First-principles data

Crystal; Symmetry; Case; Method; Result
ZrHf2TiS8; C222; +3% uniaxial strain along [001]; PET-OMAD-S (machine-learned potential); "energy relative to the unstrained cell 5.388 meV/atom; uniaxial stress, positive in tension 2.675 GPa"
tetragonal CsAuI₃; -; under biaxial strain of -1.2% in the (100) plane; MACE-MPA-0+D3(BJ) (machine-learned potential); "energy relative to the unstrained cell 0.850 meV/atom; mean in-plane stress, positive in tension -0.281 GPa"
InGa₃O₆; Cm; under biaxial strain of +4.5% in the (001) plane; GFN1-xTB (tight binding); "energy relative to the unstrained cell 32.44 meV/atom; mean in-plane stress, positive in tension 9.071 GPa"
Ge11Si; Cm; -0.5% biaxial strain in the (010) plane; DFT (PBEsol); "energy relative to the unstrained cell 0.631 meV/atom; mean in-plane stress, positive in tension -0.835 GPa"